crystal & system & functional & length of the Ru–O bond [angstrom] & length of the shortest ruthenium–ruthenium bond [angstrom] & d_max(Ru–Ru) [angstrom] & Ru–C(ads) bond length [angstrom] \\
\hline
Ru(0001) slab with an ordered (2×2) overlayer of O adatoms in threefold hcp positions (¼ monolayer) & surface Ru atom (bonded to O and 9 Ru, and to C of the adsorbate; 1.1 Å below the adsorbate-free surface's top heavy atom; one of 2 alike) beside intact adsorbed C2H2, surface concentration Γ = 0.99 nm⁻² & r2SCAN+rVV10 & 2.04 & 2.61 & 2.82 & 2.04 \\